r2SCAN+rVV10 run on Ga2SeS (R-3m), Cl substituting for S, 1 in 8 (remark: doubtful: the moment doesn't fit the electron count, so bands are partly filled on this k-mesh) finished: net spin magnetisation per cell = 0.778 Bohr magnetons, max. atomic spin moment ms = 0.050 Bohr magnetons
PBEsol+SOC run on NaCeSe2 (R-3m), neutral V_Ce center, 28-atom supercell (remark: doubtful: the moment doesn't fit the electron count, so bands are partly filled on this k-mesh) finished: net spin magnetisation per cell = 2.571 Bohr magnetons, max. atomic spin moment ms = 0.458 Bohr magnetons, maximum absolute m_orb over all atomic sites = 0.517 Bohr magnetons
AM05+U run on aluminum vanadate (Pnc2), neutral Al_V center, 24-atom supercell finished: net spin magnetisation per cell = 2.001 Bohr magnetons, max. atomic spin moment ms = 0.431 Bohr magnetons
DFT (r2SCAN) run on Ga2BP3 (P3m1), neutral B vacancy (site 2 of 2), 48-atom cell (remark: doubtful: the moment doesn't fit the electron count, so bands are partly filled on this k-mesh) finished: net spin magnetisation per cell = 0.556 Bohr magnetons, max. atomic spin moment ms = 0.067 Bohr magnetons